First-principles data

At the GGA-PBEsol level, trigonal magnesium zinc sulfide (MgZn$_2$S$_3$) (P3m1, No. 156) (with the lattice vectors of MgCd$_2$S$_3$) shows a minimum optical phonon frequency ω$_{min}$ at the Γ point (imaginary modes negative) of 41.01 1/cm.

At the r²SCAN level, Sr3Mg2Cu2As4 (P-3m1) shows a minimum optical phonon frequency ω$_{min}$ at the Γ point (imaginary modes negative) of 55.71 1/cm.

According to r²SCAN, monoclinic Sc$_2$CuAgSn$_2$S$_6$ (Cm, No. 8) (+2% [100] uniaxial strain) has a minimum optical phonon frequency ω$_{min}$ at the Γ point (imaginary modes negative) of 27.09 1/cm, an orientationally averaged electronic relative permittivity ε$_r$,∞ of 9.455 and a long-wavelength index of refraction (isotropic average) of 3.075.

According to rVV10, monoclinic zirconium molybdenum sulfide (ZrMoS$_4$) (Pm, No. 6) (+1.5% isotropic strain within the (001) plane) has a minimum optical phonon frequency ω$_{min}$ at the Γ point (imaginary modes negative) of 103.1 1/cm.